First-principles data

InAs, La_In defect, neutral, 1e20 defects/cm³ / PBEsol (partly with r2SCAN force constants) + T-matrix and Boltzmann transport (remark: the same calculation in r2SCAN missed its lab check; from a small supercell, whose images affect the defect strongly; the host's gap nearly or wholly closes in this functional) / mean inverse phonon lifetime at 0.5 THz from the defect mass difference alone 0.0036 ns⁻¹ / mean inverse phonon lifetime at 1 THz from the defect mass difference alone 0.15 ns⁻¹ / mean inverse phonon lifetime at 1.5 THz from the defect mass difference alone 2.7 ns⁻¹ / mean inverse phonon lifetime at 2 THz from the defect mass difference alone 1.7 ns⁻¹
GaN, W_Ga defect, charge +1, 2 unpaired electrons, no free-carrier scattering, 1e20 defects/cm³ / HSE06 (partly with r2SCAN force constants) + T-matrix and Boltzmann transport (remark: the same calculation in r2SCAN missed its lab check on dopants that give free carriers; leaves out scattering by the defect's spin or reorientation; from a small supercell, whose images affect the defect strongly) / mean inverse phonon lifetime at 1 THz from the defect mass difference alone 0.13 ns⁻¹ / mean inverse phonon lifetime at 1.5 THz from the defect mass difference alone 0.82 ns⁻¹ / mean inverse phonon lifetime at 2 THz from the defect mass difference alone 3.6 ns⁻¹ / mean inverse phonon lifetime at 3 THz from the defect mass difference alone 66 ns⁻¹ / mean inverse phonon lifetime at 4 THz from the defect mass difference alone 90 ns⁻¹ / mean inverse phonon lifetime at 6 THz from the defect mass difference alone 33 ns⁻¹
zinc blende AlP, Fe_Al defect, neutral, 5 unpaired electrons, 1e20 defects/cm³ / PBEsol (partly with r2SCAN force constants) + T-matrix and Boltzmann transport (remark: the same calculation in r2SCAN missed its lab check; leaves out scattering by the defect's spin or reorientation) / mean inverse phonon lifetime at 1 THz from the defect mass difference alone 0.052 ns⁻¹ / mean inverse phonon lifetime at 1.5 THz from the defect mass difference alone 0.34 ns⁻¹ / mean inverse phonon lifetime at 2 THz from the defect mass difference alone 1.6 ns⁻¹ / mean inverse phonon lifetime at 3 THz from the defect mass difference alone 31 ns⁻¹ / mean inverse phonon lifetime at 4 THz from the defect mass difference alone 34 ns⁻¹ / mean inverse phonon lifetime at 6 THz from the defect mass difference alone 20 ns⁻¹
β-Ga2O3, Be_Ga defect, tetrahedral Ga site, charge +1, no free-carrier scattering, 1e20 defects/cm³ / r2SCAN + T-matrix and Boltzmann transport (remark: this method missed its lab check on dopants that give free carriers) / mean inverse phonon lifetime at 1.5 THz from the defect mass difference alone 0.28 ns⁻¹ / mean inverse phonon lifetime at 2 THz from the defect mass difference alone 0.94 ns⁻¹ / mean inverse phonon lifetime at 3 THz from the defect mass difference alone 4.1 ns⁻¹ / mean inverse phonon lifetime at 4 THz from the defect mass difference alone 16 ns⁻¹ / mean inverse phonon lifetime at 6 THz from the defect mass difference alone 45 ns⁻¹
bixbyite In2O3, La_In defect, C2-symmetric In site, charge +2, no free-carrier scattering, 1e20 defects/cm³ / HSE06 (partly with r2SCAN force constants) + T-matrix and Boltzmann transport (remark: the same calculation in r2SCAN missed its lab check on dopants that give free carriers) / mean inverse phonon lifetime at 0.5 THz from the defect mass difference alone 0.00065 ns⁻¹ / mean inverse phonon lifetime at 1 THz from the defect mass difference alone 0.011 ns⁻¹ / mean inverse phonon lifetime at 1.5 THz from the defect mass difference alone 0.062 ns⁻¹ / mean inverse phonon lifetime at 2 THz from the defect mass difference alone 0.24 ns⁻¹ / mean inverse phonon lifetime at 3 THz from the defect mass difference alone 2.1 ns⁻¹ / mean inverse phonon lifetime at 4 THz from the defect mass difference alone 4.9 ns⁻¹
rhombohedral ZnInGaO4 in R3m, rhombohedral, Cr_Ga defect, ordered model, charge +1, 2 unpaired electrons, no free-carrier scattering, 1e20 defects/cm³ / HSE06 (partly with r2SCAN force constants) + T-matrix and Boltzmann transport (remark: the same calculation in r2SCAN missed its lab check on dopants that give free carriers; leaves out scattering by the defect's spin or reorientation; the real, disordered material conducts heat much less well) / mean inverse phonon lifetime at 1.5 THz from the defect mass difference alone 0.032 ns⁻¹
corundum (Al2O3), H_O defect, charge -2, 1 unpaired electron, H relaxed off the site, like an interstitial beside a vacancy, no free-carrier scattering, 1e20 defects/cm³ / HSE06 (partly with r2SCAN force constants) + T-matrix and Boltzmann transport (remark: the same calculation in r2SCAN missed its lab check on dopants that give free carriers; leaves out scattering by the defect's spin or reorientation) / mean inverse phonon lifetime at 2 THz from the defect mass difference alone 0.021 ns⁻¹ / mean inverse phonon lifetime at 3 THz from the defect mass difference alone 0.098 ns⁻¹ / mean inverse phonon lifetime at 4 THz from the defect mass difference alone 0.29 ns⁻¹ / mean inverse phonon lifetime at 6 THz from the defect mass difference alone 1.2 ns⁻¹ / mean inverse phonon lifetime at 8 THz from the defect mass difference alone 2.4 ns⁻¹ / mean inverse phonon lifetime at 12 THz from the defect mass difference alone 12 ns⁻¹